[r²SCAN+rVV10 on rev-vdW-DF2 geometries] bare monoclinic WO3(001), ordered monolayer of the carboxylic acid C19H38O2 (R-COOH → RCOO* + H*, R = octadecyl, H* on a surface anion) (remark: not checked against measurements; a small difference, which magnifies errors; at one density or more, protons moved, so the layer isn't quite the equation's product): ΔE_rxn per additional molecule for a coverage change from 1.84 to 3.69 nm⁻² (exothermic if negative) = -3.0 eV